Simulation summary

sapphire (aluminium oxide), Ta interstitial, charge 0, spin 1/2, about C1 symmetry, nucleus: Al with 6 O at 1.83 to 2.05 Å, 2.96 Å from the atom with the most spin; HSE06; quadrupole coupling eQVzz/h of ²⁷Al -5.62 MHz; field-gradient asymmetry η 0.46; net spin on the atom (in its Voronoi cell) 0.005 electrons; net s spin on the atom (in its PAW sphere) 0.002 electrons; net d spin on the atom (in its PAW sphere) 0.001 electrons